## orthorhombic Mg2Cd3S5 [Imm2, orthorhombic], (100) biaxial strain, ε = +2%
GGA-PBEsol results
theoretical band gap: 1.46 eV